Simulation summary

Crystal & Case & Functional & Result \\
\hline
first transition state in the aqueous cleavage of the Si-O bond of SiF3-OAl(OH)3⁻ (a cluster model of a silicate of Al) by HF & 3 further explicit waters, etchant at 1 mol/L, associative path; at this point: Si-F forms & ωB97M-V/SMD//B3LYP-D4 & Si-O Wiberg bond order (bond to the leaving group) 0.86; intrinsic atomic orbital charge on the central Si 2.07 e; intrinsic atomic orbital charge on the leaving O -1.06 e; Si-F Wiberg bond order (forming bond) 0.17 \\
first intermediate along the water-hydrolysis pathway of the Si-O bond of Si(OSiH$_3$)(OH)$_2$-OSiH$_3$ (SiO$_2$ cluster) in aqueous solution & 2 further explicit waters, in pure water, associative path; at this point: adduct & ωB97M-V/SMD//B3LYP-D4 & Si-O Wiberg bond order (bond to the leaving group) 0.68; intrinsic atomic orbital charge on the central Si 1.89 e; intrinsic atomic orbital charge on the leaving O -1.02 e \\